Crystal  Space group  System  Theory  Remark  Result
Hf2AlN MAX phase  -  -  r²SCAN  -  V/N 15.6 Å3/atom
BaIrPtGa2  P4/nmm  (100) surface, 8.7 Å film  HSE06  doubtful: it includes the strain energy of another functional's geometry  surface energy 1.02 J/m2
CoPtSe4  P1  -  HSE06  -  calculated band-gap energy 0.00 eV
CaSn2Te3  Immm  -  PBEsol  -  elastic Debye temperature θD 219.7 K